Calculated properties

Pd$_{C}$ in C (#227) (charge +1, spin 1/2, about C3v symmetry, nucleus: C with 4 C at 1.49 to 1.56 Å and 1 Pd at 2.51 Å, 1.49 Å from the atom with the most spin, mean of 3 alike) was studied in PBEsol on HSE06 geometries, where its isotropic ¹³C hyperfine coupling a equals -13.3 MHz, its axial ¹³C hyperfine coupling b (A∥ = a + 2b) equals 1.08 MHz and its net spin on the atom (in its Voronoi cell) equals 0.007 electrons.